DFT results

orthorhombic Sc4SbS3 (space group Pmm2) by HSE06 hybrid DFT → calculated band gap 0.00 eV